Computed values

With DFT-r2SCAN, we obtain for SnGa3Co4 [P4/mmm] a density of states within about 0.2 eV of the Fermi level of 0.528 states/eV per atom.
Calculations on Al3In2AsP4 [R3m] with DFT-r2SCAN yield a hole mass (harmonic mean over directions) of 0.297 m_e, a shear modulus (Hill average) of 41.80 GPa, a Young's modulus (Hill average) of 106.3 GPa, an elastic constant C11 of 140.1 GPa and an elastic constant C12 of 48.92 GPa.